Computed values

When Co3PdTe8 in C2/m is calculated with r2SCAN+rVV10 (remark: metallic, and in good metals electrons carry most of the heat), the bulk over shear modulus is 2.41, the longitudinal sound speed is 3.22 km/s, the transverse sound speed is 1.66 km/s, the mean sound speed is 1.86 km/s, the Debye temperature is 195 K and the minimum lattice thermal conductivity is 0.45 W/(m K).

We ran DFT-r2SCAN on Cr3Fe2N in P41212 (remark: metallic, and in good metals electrons carry most of the heat) and found that its bulk over shear modulus is 1.34, its longitudinal sound speed is 6.08 km/s, its transverse sound speed is 3.72 km/s, its mean sound speed is 4.11 km/s, its Debye temperature is 548 K and its minimum lattice thermal conductivity is 1.5 W/(m K).

When Ba2CaTeO6 in Fm-3m is calculated with DFT-r2SCAN, the bulk over shear modulus is 1.65, the longitudinal sound speed is 5.95 km/s, the transverse sound speed is 3.45 km/s, the mean sound speed is 3.83 km/s, the Debye temperature is 463 K and the minimum lattice thermal conductivity is 1.2 W/(m K).

When ScRu2Al in P4/mmm is calculated with DFT-r2SCAN (remark: metallic, and in good metals electrons carry most of the heat), the bulk over shear modulus is 2.30, the longitudinal sound speed is 6.10 km/s, the transverse sound speed is 3.20 km/s, the mean sound speed is 3.58 km/s, the Debye temperature is 435 K and the minimum lattice thermal conductivity is 1.2 W/(m K).

When Hf4Pd in I4/mmm is calculated with DFT-r2SCAN (remark: metallic, and in good metals electrons carry most of the heat), the bulk over shear modulus is 2.43, the longitudinal sound speed is 3.71 km/s, the transverse sound speed is 1.91 km/s, the mean sound speed is 2.14 km/s, the Debye temperature is 232 K and the minimum lattice thermal conductivity is 0.56 W/(m K).

When Y6AuSe5 in C2/m is calculated with DFT-r2SCAN (remark: metallic, and in good metals electrons carry most of the heat), the bulk over shear modulus is 1.63, the longitudinal sound speed is 4.52 km/s, the transverse sound speed is 2.63 km/s, the mean sound speed is 2.92 km/s, the Debye temperature is 299 K and the minimum lattice thermal conductivity is 0.64 W/(m K).

We ran DFT-r2SCAN on CaFe2O4-type magnesium aluminium oxide and found that its bulk over shear modulus is 1.63, its longitudinal sound speed is 9.99 km/s, its transverse sound speed is 5.81 km/s, its mean sound speed is 6.44 km/s, its Debye temperature is 938 K and its minimum lattice thermal conductivity is 2.9 W/(m K). Measurements on MgAl2O4 (spinel, Fd-3m) find a longitudinal speed of sound of 9700 m/s (average value), a transverse speed of sound of 5.494 km/s (single crystal, 298 K, Hill average from single-crystal elastic constants) and a Debye temperature of 862 K (single crystal, 298 K, from elastic constants, natural, ordered).

We ran DFT-r2SCAN on ZnIn in P63/mmc (remark: metallic, and in good metals electrons carry most of the heat) and found that its bulk over shear modulus is 2.72, its longitudinal sound speed is 3.40 km/s, its transverse sound speed is 1.69 km/s, its mean sound speed is 1.90 km/s, its Debye temperature is 205 K and its minimum lattice thermal conductivity is 0.49 W/(m K).

When CuMo2SbO8 in C2/c is calculated with DFT-r2SCAN, the bulk over shear modulus is 1.83, the longitudinal sound speed is 4.75 km/s, the transverse sound speed is 2.67 km/s, the mean sound speed is 2.97 km/s, the Debye temperature is 384 K and the minimum lattice thermal conductivity is 1.1 W/(m K).

When C8H4N2 in P21/c is calculated with r2SCAN+rVV10, the bulk over shear modulus is 2.51, the longitudinal sound speed is 3.79 km/s, the transverse sound speed is 1.93 km/s, the mean sound speed is 2.16 km/s, the Debye temperature is 291 K and the minimum lattice thermal conductivity is 0.87 W/(m K).

When Pt4CuGa in C2/m is calculated with DFT-r2SCAN (remark: metallic, and in good metals electrons carry most of the heat), the bulk over shear modulus is 3.44, the longitudinal sound speed is 4.28 km/s, the transverse sound speed is 1.96 km/s, the mean sound speed is 2.21 km/s, the Debye temperature is 271 K and the minimum lattice thermal conductivity is 0.77 W/(m K).

When Ca2SnRuO6 in P21/c is calculated with DFT-r2SCAN, the bulk over shear modulus is 2.21, the longitudinal sound speed is 7.11 km/s, the transverse sound speed is 3.78 km/s, the mean sound speed is 4.22 km/s, the Debye temperature is 550 K and the minimum lattice thermal conductivity is 1.6 W/(m K).

When V6CP2 in C2/m is calculated with DFT-r2SCAN (remark: metallic, and in good metals electrons carry most of the heat), the bulk over shear modulus is 1.85, the longitudinal sound speed is 8.09 km/s, the transverse sound speed is 4.53 km/s, the mean sound speed is 5.04 km/s, the Debye temperature is 658 K and the minimum lattice thermal conductivity is 1.8 W/(m K).

When V4Ga5Al in P4/m is calculated with DFT-r2SCAN (remark: metallic, and in good metals electrons carry most of the heat), the bulk over shear modulus is 1.61, the longitudinal sound speed is 5.78 km/s, the transverse sound speed is 3.37 km/s, the mean sound speed is 3.74 km/s, the Debye temperature is 458 K and the minimum lattice thermal conductivity is 1.2 W/(m K).

When MnPd9In2 in P4/mmm is calculated with DFT-r2SCAN (remark: metallic, and in good metals electrons carry most of the heat), the bulk over shear modulus is 3.48, the longitudinal sound speed is 4.50 km/s, the transverse sound speed is 2.05 km/s, the mean sound speed is 2.31 km/s, the Debye temperature is 275 K and the minimum lattice thermal conductivity is 0.77 W/(m K).

We ran r2SCAN+U on AgZnCrF6 in P-31c and found that its bulk over shear modulus is 3.36, its longitudinal sound speed is 4.17 km/s, its transverse sound speed is 1.93 km/s, its mean sound speed is 2.17 km/s, its Debye temperature is 270 K and its minimum lattice thermal conductivity is 0.78 W/(m K).